Simulation summary

## chalcopyrite lithium indium ditelluride [I-42d]
r2SCAN+rVV10 results
static dielectric constant: 9.1
measured: static permittivity = 7.9 (tetragonal)

## sodium beryllium borate fluoride [R-3c]
r2SCAN+rVV10 results
static dielectric constant: 12.2

## PmTaO4 [P2/c]
r²SCAN results
static dielectric constant: 15.0

## Ba8Hf7TiO24 (barium hafnium titanium oxide) [P4mm]
r²SCAN results
static dielectric constant: 42.0

## high-temperature clinoenstatite (magnesium metasilicate) [C2/c]
r²SCAN results
static dielectric constant: 6.5
measured: MgSiO3 (phase not stated): static permittivity = 6 (ceramic, at 1 MHz)

## iridium tribromide [C2/m]
r2SCAN+rVV10 results
static dielectric constant: 5.9

## normal spinel magnesium aluminium oxide
HSE results
static dielectric constant: 7.9
measured: static permittivity = 8.4 (spinel)

## Na2AuSb [Cmcm]
r2SCAN+rVV10 results
static dielectric constant: 20.8

## potassium tetraperoxovanadate(V) [I-42m]
r2SCAN+rVV10 results
static dielectric constant: 8.3

## PtSi2As2 [Pmmn]
r²SCAN results
static dielectric constant: 14.3

## SnICl [P21/m]
r2SCAN+rVV10 results
static dielectric constant: 39.2

## sodium metaborate [P63/m]
r²SCAN results
static dielectric constant: 4.4

## TeS [P3221]
r2SCAN+D4 results
static dielectric constant: 11.8

## Rb2Ti6O13 [C2/m]
HSE results
static dielectric constant: 37.8

## ZrAuIn [F-43m]
r²SCAN results
static dielectric constant: 23.7

## PbMgSe2 [Pmn21]
r2SCAN+rVV10 results
static dielectric constant: 40.1